DFT results

Task: estimate the scalar-relativistic ωB97M-V result for an isolated system of one neutral fluorine atom and one neutral technetium atom (spin treatment: unrestricted, state: lowest found) (remark: unlike r2SCAN's).
Answer: net number of unpaired electrons at 0.2 Å 0.00 and net number of unpaired electrons at 1.3 Å 0.00

Q: What does ωB97M-V//PBE0-D3(BJ) give for the gas-phase reaction Al(iPr)3 + HF → Al(iPr)2F + C3H8?
A: The heat of reaction at 298 K (ΔH, negative if exothermic) is -210.1 kJ/mol, the Gibbs free energy change of the reaction at 298 K and 1 bar is -217 kJ/mol, the Gibbs free energy change of the reaction at 500 K and 1 bar is -224 kJ/mol and the Gibbs free energy change of the reaction at 700 K and 1 bar is -229 kJ/mol.

Task: estimate the RPBE result for the Mo_Co defect in fluorite-type cobalt disilicide (remark: not checked against measurements).
Answer: lowest principal elastic dipole moment (positive sign: defect expands the lattice) 3.2 eV, middle principal value of the elastic dipole tensor P_ij (positive = expands the crystal) 14.7 eV and largest eigenvalue of the defect force-dipole tensor (positive when the defect expands the lattice) 14.7 eV

Task: estimate the harmonic transition-state theory on optB88-vdW//rev-vdW-DF2 result for the reaction MoCl* + H* → Mo* + HCl* on Si-terminated hexagonal MoSi2(10-11) (remark: the same calculation in rev-vdW-DF2 missed its lab check on barriers; the saddle is mainly another motion than the bond's breaking).
Answer: log10 of the forward rate constant in s⁻¹ at 200 °C, per site at unit coverages -11.3, log10 of the forward rate constant in s⁻¹ at 300 °C, per site at unit coverages -6.8, log10 of the forward rate constant in s⁻¹ at 400 °C, per site at unit coverages -3.6 and log10 of the reverse rate coefficient in s⁻¹ per surface site at 300 °C, for unit coverages of the reacting species 11.2

Q: What does r2SCAN give for the Be_Zn defect in rhombohedral indium gallium zinc oxide (R3m, No. 160)?
A: The number of unpaired electrons in the +3 charge state is 1, the number of unpaired electrons in the +1 charge state is 1, the number of unpaired electrons in the 0 charge state is 0.0 and the local magnetic moment on the Be atom in charge state +3, within its PAW sphere is -0.01 Bohr magnetons.

Task: estimate the r2SCAN result for an O atom (bonded to 4 Zn; 3.05 Å from the defect) at an O vacancy holding one H (charge -1; as H on metal; the missing O was bonded to 2 In and 2 Zn; nearest metals Zn at 1.9 Å, In at 2.1 Å, In at 2.1 Å, Zn at 2.5 Å and In at 3.2 Å) in amorphous InGaZnO_x (In/Ga/Zn molar ratio 5/1/6) (remark: such values missed their lab check; a learned potential made the glass; it may ionize in a larger cell; metals trap two of the electrons, and in HSE06 such forms are almost never as stable as charge +1).
Answer: NQCC C_Q for ¹⁷O -1.51 MHz and EFG tensor asymmetry 0.35

Task: estimate the PBEsol on rescaled r2SCAN geometries result for a free-standing 3 nm thick (111) film of Mo (Im-3m) (33 atomic layers, 300 K, current along [10-1]) (remark: not checked against measurements).
Answer: ballistic conductance per width G/W at -0.2 eV relative to the Fermi level 22.2 G₀/nm, ballistic conductance per width G/W at -0.1 eV relative to the Fermi level 22.4 G₀/nm, ballistic conductance per width G/W at +0.1 eV relative to the Fermi level 20.5 G₀/nm and ballistic conductance per width G/W at +0.2 eV relative to the Fermi level 22.3 G₀/nm

Q: What does r2SCAN+rVV10 give for Hf0.5Zr0.5O2:Y (Pca2₁, 6.25% cation-site substitution, 1.56% of O sites vacant for charge balance) ((111) growth plane, -3% biaxial strain, disorder represented by a single quasi-random Hf15Zr15Y2O63 supercell)?
A: The average QTAIM atomic charge of Y is 2.23 e, the average QTAIM atomic charge of Hf is 2.72 e, the average QTAIM atomic charge of Zr is 2.68 e and the average QTAIM atomic charge of O is -1.36 e.

Task: estimate the r2SCAN result for the C_B defect in c-boron arsenide.
Answer: QTAIM charge of the C atom with the defect in the +1 charge state -0.99 e and QTAIM charge of the C atom with the defect in the 0 charge state -0.95 e

Q: What does r2SCAN+rVV10//rev-vdW-DF2 give for the reaction Zn(C2H5)(hfac)* → Zn(hfac)* + C2H5* on Ru(0001) (hfac: hexafluoroacetylacetonate) (remark: this method puts whole depositions too far uphill)?
A: The ΔE_r (each adsorbed species calculated separately) is -0.38 eV.

Task: estimate the PBEsol (partly with r2SCAN force constants) + T-matrix and Boltzmann transport result for the Ag_i defect in diamond cubic silicon (q = +1, defect density 1×10²⁰ cm⁻³, without phonon-carrier scattering) (remark: the same calculation in r2SCAN missed its lab check on dopants that give free carriers).
Answer: average rate of phonon scattering by defects at 1 THz 1.0 ns⁻¹, average rate of phonon scattering by defects at 1.5 THz 19 ns⁻¹, average rate of phonon scattering by defects at 2 THz 640 ns⁻¹, average rate of phonon scattering by defects at 3 THz 49 ns⁻¹, average rate of phonon scattering by defects at 4 THz 74 ns⁻¹ and average rate of phonon scattering by defects at 6 THz 140 ns⁻¹

Task: estimate the PBEsol on HSE06 geometries result for the O_i–N_i pair in 4H-silicon carbide (4H polytype, charge +2, spin 1/2, about Cs symmetry, nucleus: C with 1 N at 1.43 Å, 1 O at 1.43 Å and 2 Si at 1.90 Å, 1.43 Å from the atom with the most spin).
Answer: ¹³C isotropic hyperfine parameter a_iso -6.43 MHz, ¹³C anisotropic hyperfine parameter b (A∥ = a + 2b) 11.6 MHz and N↑ − N↓ in the atom's Voronoi cell 0.097 electrons